Simulation summary

Crystal & Symmetry & Method & Remark & Enthalpy of formation [eV atom⁻¹] \\
\hline
TaZrN$_{2}$ & P$\bar{3}$m1 & r2SCAN & doubtful: it includes the strain energy of another functional's geometry & -1.26 \\
Ru$_{2}$Co$_{2}$O$_{7}$ & Fd$\bar{3}$m & PBE+U & - & -1.28 \\